At the r²SCAN level, Sr2CuS2O (space group No. 71) (remark: doubtful: the cell and its end members may not have kept one structure) shows an excess enthalpy over a mechanical mixture of Immm Sr2CuO3 and Immm Sr2CuS3 of 57.08 meV/atom.